DFT results

## TaCo2Al5 (space group I4/mmm)
r2SCAN results
K_0: 162 GPa

## MgCo2 (space group Fd-3m)
r2SCAN results
calculated E_gap: 0.00 eV

## Ba4Fe3ZrO12 (space group Im-3)
r2SCAN results
net magnetization: 0.60 Bohr magnetons per atom

## CuGaTeI (space group P3m1)
r2SCAN+rVV10 results
net magnetization: 0.00 Bohr magnetons per atom